DFT results

## amorphous In-Ga oxide (In:Ga = 3:1), O atom (neighbours In at 2.13 Å (which has 6 O), In at 2.17 Å (6 O), In at 2.26 Å (6 O), In at 2.39 Å (5 O); 3.6 Å from the defect) at interstitial H (charge -1; as H on metal; nearest metals In at 1.9 Å, In at 2.0 Å, Ga at 3.0 Å, In at 3.1 Å and In at 3.4 Å)
HSE06 on r²SCAN geometries results
remark: such values missed their lab check; a learned potential made the glass; usually not the lowest form at this charge; includes a lasting rearrangement of the glass; the sign means little, as η is near 1
quadrupole coupling C_Q of ¹⁷O: -2.37 MHz
field-gradient asymmetry η: 1

## an extra Ir atom in amorphous SiO2, charge -1, mean over cells' lowest sites
r2SCAN results
remark: this method missed its lab check; a learned potential made the glass
distance from Ir to its nearest atom: 1.96 Å

## complexation reaction [MoO2(OH)2(H2O)] + C3H4O4 ⇌ [MoO2(C3H3O4)(OH)(H2O)] + H2O in aqueous medium, ligand, in any protonation state: malonate
ωB97M-V/SMD//B3LYP-D4 with 12 explicit outer waters plus a DLPNO-CCSD(T) correction found without them results
remark: not checked against measurements, and ωB97M-V/SMD's mean absolute error on binding constants is 1.8 log units
log10 of the equilibrium constant at 25 °C: 4.4

## H2Se on θ = 0.25 ML O (hcp hollows, 2×2) on Ru(0001), associative (non-dissociative) adsorption at 0.99 nm⁻²
r²SCAN+rVV10 results
remark: at best metastable, as a reacted form is lower in r2SCAN+rVV10
deformation energy of the surface: 0.03 eV
deformation energy of the adsorbate: 0.01 eV
interaction energy of the deformed adsorbate and surface: -1.49 eV
nonlocal dispersion term of the adsorption energy: -0.30 eV
zero-point energy change on adsorption: 0.08 eV
highest harmonic wavenumber of the adsorbate: 2296 cm-1

## elementary step WO2Br2* + * → WOBr2* + O* on W(110)
r²SCAN+rVV10//rev-vdW-DF2 results
remark: the same calculation in rev-vdW-DF2 missed its lab check; a bond is so stretched that an adsorbate may be little more than its pieces; the barrier may be far too high, as the path may not begin at the reactant's lowest pose; no saddle, as the path falls straight to the products; further bonds break past the saddle
energy of the proposed path's top above the adsorbed reactant: 0.51 eV

## sublimation 1/2 Ag2(C10H19N2)2(s) → AgC10H19N2(g) (C10H19N2 has SMILES CC(C)(C)N=C1CCC(C)(C)[N-]1), molecular crystal, space group P21/c, Z = 2 in the primitive cell
r²SCAN+rVV10//rev-vdW-DF2 results
remark: the same calculation in rev-vdW-DF2 missed its lab check on differences between like compounds
static sublimation energy (no vibrations): 276.8 kJ/mol
sublimation enthalpy at 298 K (estimated as the static energy minus 2RT): 271.9 kJ/mol

## Al-terminated θ-CuAl2(110) roughened by 0.25 monolayer of its own atoms on random lattice sites, mean of 2 samples, cut with its top layer 1.35 Å above the next (Al) layer, termination variant 1, 163 Å² surface cell
PBEsol + Boltzmann transport results
remark: the same calculation in r2SCAN missed its lab check on pure metals
diffuseness 1 - p of electron scattering (share of drift momentum lost, 0 if specular): 0.832
added resistivity times thickness per surface of a thick film (averaged over current directions): 10.39 μΩ cm nm
added resistivity times thickness per surface of a thick film (current along [001]): 9.69 μΩ cm nm
added resistivity times thickness per surface of a thick film (current along [1-10]): 11.09 μΩ cm nm

## rutile TiO2 with 2 Ti replaced by Y and 1 oxygen vacancy in a supercell of 8 formula units, lowest-energy configuration found, (001) film under +2% biaxial strain, space group Imm2
r²SCAN+rVV10 results
remark: not checked against measurements
mean bond length of Ti: 1.916 Å
shortest bond of Ti: 1.760 Å
effective coordination number of Ti: 4.9
largest displacement of Ti from its ideal site: 0.48 Å
mean bond length of Y: 2.246 Å
shortest bond of Y: 2.199 Å

## SiPh(OMe)3 adsorbed on amorphous HfO2 with 6.7 OH per nm², associative (non-dissociative) adsorption at 0.42 nm⁻²
rev-vdW-DF2//r²SCAN+rVV10 results
remark: not checked against measurements; one small patch, and a learned potential made the glass
adsorption energy (negative if bound): -1.25 eV

## the gas-phase reaction AlMeCl2 + H2O → AlCl2(OH) + CH4
r²SCAN-D4//PBE0-D3(BJ) results
remark: not checked against measurements; the reactants first form a complex; the barrier from the reactants' complex may be much higher
activation enthalpy at 298 K (one step, from separated reactants): -30.0 kJ/mol

## perovskite CaTiO3:Zr (2 Zr_Ti per 8 f.u.), single stress-free SQS cell, P1, axes apc ≤ bpc ≤ cpc
PBEsol results
remark: not checked against measurements; functionals give different space groups; includes local shifts around the defects
mean polar displacement of Ti along a: 0.016 Å
mean polar displacement of Ti along b: 0.000 Å
mean polar displacement of Ti along c: 0.010 Å

## α-Al2O3 [R-3c], Mg on Al's site, charge 0, spin 1/2, about C1 symmetry, nucleus: O with 3 Al at 1.84 to 1.91 Å and 1 Mg at 2.10 Å, 2.68 Å from the atom with the most spin
HSE06 results
principal ¹⁷O hyperfine value (smallest in size): 1.94 MHz
principal ¹⁷O hyperfine value (middle in size): 1.98 MHz
principal ¹⁷O hyperfine value (largest in size): -11.9 MHz
core-polarization part of the isotropic ¹⁷O hyperfine coupling: 3.56 MHz

## monoclinic HfO2, space group P21/c, with Al on 3.12% and V on 3.12% of cation sites, σ = 0, single SQS configuration, Hf30AlVO64
HSE06 results
remark: not checked against measurements
theoretical band gap (counting any defect levels): 3.34 eV

## La7Os4C9 [C2/m], r2SCAN structure, axes b < c < a
HSE06 results
mean Fermi velocity: 2.82 ×10⁵ m/s

## Hf0.5Zr0.5O2 in the tetragonal P42/nmc structure with Mn replacing 3.12% of the cations, charge-balanced by vacancies on 1.56% of the O sites, σ = 0, single SQS configuration, Zr16Hf15MnO63
LDA results
remark: the same calculation in r2SCAN+rVV10 missed its lab check
energy relative to the polar Pca21 phase: 25.7 meV per formula unit

## gas-phase reaction WCl5(NCO) → WCl5 + NCO
ωB97M-V//PBE0-D3(BJ) results
remark: not checked against measurements; spin-orbit coupling is treated only roughly
bond dissociation enthalpy at 298 K: 219.0 kJ/mol
Gibbs energy of reaction at 298 K and 1 bar: 166 kJ/mol
Gibbs energy of reaction at 500 K and 1 bar: 129 kJ/mol
Gibbs energy of reaction at 700 K and 1 bar: 93 kJ/mol

## Ta [Im-3m], Bi substituting for Ta at the unstable stacking fault for 1/2[1-11] slip on (110)
r2SCAN results
remark: not checked against measurements
segregation energy (on the site nearest the fault plane, negative if bound): -0.122 eV
change in the fault energy per 1% of sites (estimated for a dilute random solution): 9.7 mJ/m²

## Ru-site Al at the commensurate RuAl(110)/TiN(111) heterointerface, N-terminated on the TiN side, TiN strained 1.7% and -1.2% to fit a 13:21 surface-cell match at 11.3°, antisite density one per 1.64 nm²
PBEsol results
remark: the same calculation in r2SCAN missed its lab check; an idealized interface, with no sites tried inside the TiN
Rice-Wang change in the work of separation per antisite atom (negative if embrittling) (antisite atom on the TiN fracture surface): -0.49 eV

## slab model of the antipolar orthorhombic Pbca ZrO2 (010) surface (free-standing, 2 cation layers), Miller indices referred to a 10.1 × 5.3 × 5.1 Å cell, clean surface
one-shot HSE06 on r²SCAN+rVV10 orbitals and geometries results
remark: not checked against measurements; the film left that phase as it relaxed, and what it became depends on the search
excess energy per surface area (mean of both faces, relative to the crystal): 1.136 J/m²
energy relative to the bulk monoclinic (P21/c) phase: 962.2 meV per cation

## gaseous styrene
ωB97X-D3(BJ) results
C-H bond length: 1.094 Å
shortest C-C bond length: 1.337 Å
longest C-C bond length: 1.482 Å

## the gas-phase dissociative electron attachment e⁻ + SO2Cl → SO2⁻ + Cl
CCSD(T)//ωB97X-D3(BJ) results
remark: not checked against measurements
thermochemical threshold energy at 0 K: -0.77 eV

## Al3Sc [Pm-3m], Fe substitutional on Sc (Fe_Sc)
PBEsol results
local magnetic moment of the Fe defect atom along the cell's: 2.15 μB

## ZrO2 in the tetragonal P42/nmc structure with Lu replacing 6.25% of the cations, charge-balanced by vacancies on 1.56% of the O sites, σ = 0, single SQS configuration, Zr30Lu2O63
r²SCAN+rVV10 results
remark: not checked against measurements
shortest edge of the pseudocubic cell: 5.091 Å
middle edge of the pseudocubic cell: 5.095 Å
longest edge of the pseudocubic cell: 5.177 Å

## gas-phase dissociative ionization e⁻ + PH2(NMe2) → PH(NMe2)⁺ + H + 2 e⁻
r²SCAN-D4//ωB97X-D3(BJ) results
remark: not checked against measurements
thermochemical threshold energy at 0 K: 9.78 eV